According to rev-vdW-DF2, the band of the Si-O stretch of OH bonded to Si (mixed with the bend of OH bonded to Si; motion of the slab's own bonds; 5 modes per cell) at the reacting site before the step O-H* + HfBr4 → O-HfBr3* + HBr on SiO$_2$(101) (α-cristobalite, 4.9 single silanols/nm²) (A$_{cell}$ = 1.6 nm²) (remark: not checked against measurements) has an infrared intensity I$_⊥$ (per cell, field perpendicular to the surface plane) of 260 km/mol.

At the DFT-PBEsol level, the band of the Si-H stretch of SiH bonded to three Si (2 modes per cell) at the reacting site after the step SiH2Cl2(g) → SiH2Cl* + Cl* (at two bonded surface atoms (bare Ge and bare Ge)) on H-terminated Si(110) (apart from the reaction site) (A$_{cell}$ = 1.3 nm²) (remark: not checked against measurements; the product may have lower forms) shows an infrared intensity I$_⊥$ (per cell, field perpendicular to the surface plane) of 6.9 km/mol.

At the DFT-PBEsol level, the band of the antisymmetric C-H stretch of CH3 bonded to N (the lower in wavenumber of 2 such; one mode per cell) at the reacting site after the step N-H* + SiMe2(NMe2)2 → N-SiMe(NMe2)2* + CH4 on β-Si$_3$N$_4$(0001) with surface densities of 6.0 nm⁻² for NH$_2$ and 6.0 nm⁻² for NH (A$_{cell}$ = 1.5 nm²) (remark: not checked against measurements; the product may have lower forms; rough, from few k-points) shows a sum of the two in-plane components of the infrared intensity per cell of 15 km/mol.